Crystal & Symmetry & System & Method & Result \\
\hline
monoclinic In2Ga2BAs5 & No. 8 & +1% strain applied along the [100] axis & HSE06 & calculated band gap 0.84 eV \\
orthorhombic SrSnS2 & No. 26 & - & PBEsol & ρ 4.376 g/cm3; avg. NN distance rNN 2.758 Å; a 4.142 Å; b-axis length 4.177 Å; unit-cell edge length c 11.87 Å; smallest separation between any tin atom and another atom 2.660 Å \\
tetragonal Ag2GaBSe4 & No. 121 & - & PBEsol & atomic volume 21.5 Å3/atom \\
monoclinic In2Ti2O7 & No. 12 & (001) biaxial strain, ε = -2% & HSE06 & a 6.341 Å; b-axis length 8.899 Å; unit-cell edge length c 5.303 Å; ρ 4.925 g/cm3; avg. NN distance rNN 1.871 Å; shortest Ti–neighbor distance in the first coordination shell 1.779 Å \\
In2ZnSiO4 & C2/m & +1.5% biaxial strain in the (001) plane & r²SCAN & longest In–neighbour distance in the first coordination sphere 2.350 Å; relative change in the (001) interplanar spacing -0.898 % \\
rhombohedral Cu4Ag3In3Sn2 & No. 160 & - & LDA & calculated band gap 0.00 eV \\
monoclinic CsKMgPb & No. 11 & - & PBEsol & G_Hill 6.12 GPa; aggregate Young's modulus Y (VRH) 15.58 GPa; νH 0.272; isotropic aggregate VP 2.233 km/s; polycrystalline transverse sound velocity 1.250 km/s; Debye temperature derived from elastic moduli 118.5 K \\
orthorhombic CoAg2Ni6Cu6 & No. 42 & at 6 GPa & OFR2 & net spin moment 0.31 Bohr magnetons per atom \\